Computed values

[HSE06 on r²SCAN geometries] amorphous In-Ga oxide (In:Ga = 1:5), Ga atom (bonded to 5 O; 2.62 Å from the defect) at interstitial H (charge +1; as a hydroxyl; nearest metals Ga at 2.5 Å, In at 2.6 Å, Ga at 2.6 Å, Ga at 2.7 Å and In at 2.8 Å) (remark: such values missed their lab check; a learned potential made the glass; the sign means little, as η is near 1): ⁷¹Ga quadrupolar coupling constant C_Q = 17.1 MHz
[r2SCAN] non-crystalline Ga-Zn oxide of metal composition Ga:Zn = 5:1, Ga atom (bonded to 4 O; 3.02 Å from the defect) at interstitial H (charge +1; as a hydroxyl; nearest metals Ga at 2.4 Å, Ga at 2.4 Å, Ga at 2.8 Å, Zn at 2.9 Å and Ga at 3.0 Å) (remark: such values missed their lab check; a learned potential made the glass): ⁷¹Ga quadrupolar coupling constant C_Q = -9.1 MHz, EFG asymmetry parameter η = 0.44
[r2SCAN] amorphous phase of In-Ga-Zn-O with 1:4:1 cation stoichiometry, Ga atom (bonded to 4 O at 1.82 to 1.89 Å) (the higher in coupling of 2 such), quenched structure 6, no defects (remark: such values missed their lab check; a learned potential made the glass): ⁷¹Ga quadrupolar coupling constant C_Q = -16.7 MHz, EFG asymmetry parameter η = 0.61